DFT results

rhombohedral Y₄Hf₃MnO₁₄ (R3̄m, #166) / r2SCAN meta-GGA / largest local magnetic moment (spin contribution): 2.940 μ_B